DFT results

PdScY (P31m) / OFR2 / DOS within ~0.4 eV of E$_{F}$: 1.059 states/eV per atom
Sn$_{3}$Pt$_{2}$MgSr$_{2}$ (Cm) / r2SCAN+D3(BJ) / DOS within ~0.4 eV of E$_{F}$: 0.353 states/eV per atom
Pt$_{14}$VTa (P4/mmm), neutral Pt vacancy defect (site 2 of 5), 32 atoms per supercell / PBEsol / DOS within ~0.4 eV of E$_{F}$: 0.967 states/eV per atom
Cu (Fm-3m), Co substituting for Cu, 3.7% Co / PBEsol / DOS within ~0.4 eV of E$_{F}$: 0.434 states/eV per atom / spin polarization near E$_{F}$: -22.88 % / total spin moment m$_{s}$ of the cell: 1.019 μ_B / maximum local spin moment: 0.856 μ_B
InCu5Ga2 (I4/mmm) / HISS / DOS within ~0.4 eV of E$_{F}$: 0.173 states/eV per atom
Si4C3Sn (Cm) / r2SCAN / DOS within ~0.4 eV of E$_{F}$: 0.107 states/eV per atom
NpAs2 (P4/nmm) / TM / DOS within ~0.4 eV of E$_{F}$: 1.200 states/eV per atom / spin polarization near E$_{F}$: 67.18 % / maximum local spin moment: 3.020 μ_B [measured: ordered moment 1.45 μB (single crystal, for Np, ferromagnetic phase below 18 K, moments along c, neutron diffraction)]
Ti3V3C5N (P4/mmm) / PBEsol / DOS within ~0.4 eV of E$_{F}$: 0.452 states/eV per atom / spin polarization near E$_{F}$: 0.96 % / maximum local spin moment: 0.071 μ_B
Ga$_{5}$Ba$_{6}$N (R-3c), neutral Ga vacancy defect (3-fold site), 24 atoms per supercell / PBEsol / DOS within ~0.4 eV of E$_{F}$: 0.558 states/eV per atom
Te$_{3}$P$_{4}$ (C2/m) / r2SCAN+D3(BJ) / DOS within ~0.4 eV of E$_{F}$: 0.244 states/eV per atom
NbTiO$_{4}$ (Pmma), neutral O vacancy defect (next to 3 Ti), 24 atoms per supercell / optB88-vdW / DOS within ~0.4 eV of E$_{F}$: 0.511 states/eV per atom / spin polarization near E$_{F}$: 20.44 % / total spin moment m$_{s}$ of the cell: 2.55 μ_B / maximum local spin moment: 0.364 μ_B
Mo2WNbTe8 (P-6m2), S replacing Te (S_Te) (site 1 of 4), 1/32 substitution / r2SCAN+rVV10 (remark: doubtful: the cells may differ in a second way, such as a distortion that only some of them made, so their differences needn't come from the stated change) / DOS within ~0.4 eV of E$_{F}$: 0.305 states/eV per atom
Al$_{2}$La$_{6}$O (Fm-3m), neutral Al-on-La antisite defect, 36 atoms per supercell / HSE06 / DOS within ~0.4 eV of E$_{F}$: 0.704 states/eV per atom
HfZr3WC5 (R3m), Ta substituting for Hf, 1 in 4 / HISS (remark: doubtful: the cells may differ in a second way, such as a distortion that only some of them made, so their differences needn't come from the stated change) / DOS within ~0.4 eV of E$_{F}$: 0.123 states/eV per atom
Al$_{4}$Au$_{3}$MgSr$_{2}$ (P-4m2), neutral Mg-on-Au antisite defect (4-fold site), 30 atoms per supercell / r2SCAN+D3(BJ)-ATM / DOS within ~0.4 eV of E$_{F}$: 0.456 states/eV per atom
Rh$_{5}$Ir$_{4}$ (I4/mmm), neutral interstitial O atom, 27 atoms per supercell / SCAN+rVV10 / DOS within ~0.4 eV of E$_{F}$: 1.159 states/eV per atom
Al$_{5}$Co (P3m1), neutral interstitial N atom, 48 atoms per supercell / r2SCAN / DOS within ~0.4 eV of E$_{F}$: 0.390 states/eV per atom / spin polarization near E$_{F}$: -19.16 % / total spin moment m$_{s}$ of the cell: 6.821 μ_B / maximum local spin moment: 1.140 μ_B
ordered Mg$_{4.5}$Cd$_{0.5}$Au$_{3}$ (P-31m), two solute atoms far from each other / PBEsol / DOS within ~0.4 eV of E$_{F}$: 0.322 states/eV per atom / E$_{int}$ of the pair (< 0 for attraction): -0.016 eV
BiPd$_{6}$Ti (P4/mmm), neutral Ti vacancy defect, 32 atoms per supercell / r2SCAN (remark: doubtful: the average over energy may be far from the value at the Fermi level itself, and can even change the other way) / DOS within ~0.4 eV of E$_{F}$: 0.479 states/eV per atom
6R-TaS$_{2}$, Sb replacing S (site 1 of 4), sublattice concentration 1/16 / r2SCAN+rVV10 (remark: doubtful: the cells may differ in a second way, such as a distortion that only some of them made, so their differences needn't come from the stated change) / DOS within ~0.4 eV of E$_{F}$: 0.491 states/eV per atom
ordered Ta$_{0.5}$Nb$_{0.5}$FeB (Amm2) / PBEsol / DOS within ~0.4 eV of E$_{F}$: 0.418 states/eV per atom / spin polarization near E$_{F}$: -9.50 % / maximum local spin moment: 2.135 μ_B
Zr$_{2}$Hf$_{4}$C$_{3}$N$_{3}$ (Pmm2) / LDA / DOS within ~0.4 eV of E$_{F}$: 0.247 states/eV per atom
NbSe$_{2}$ (P6$_{3}$/mmc), Bi replacing Se (site 2 of 2), sublattice concentration 1/32 / rev-vdW-DF2 (remark: doubtful: the cells may differ in a second way, such as a distortion that only some of them made, so their differences needn't come from the stated change) / DOS within ~0.4 eV of E$_{F}$: 0.625 states/eV per atom
Ba$_{4}$GeP (Fddd), neutral P vacancy defect, 24 atoms per supercell / HSE03 / DOS within ~0.4 eV of E$_{F}$: 0.586 states/eV per atom